DFT results

Crystal  Symmetry  Theory  Absorption cross section per unit volume of a small sphere in water from 400 to 700 nm [μm²/μm³]  Absorption cross section per unit volume of a small sphere in water from 700 to 1350 nm [μm²/μm³]
Ni2Mn3  P4/mmm, no. 123  r²SCAN  19  6.6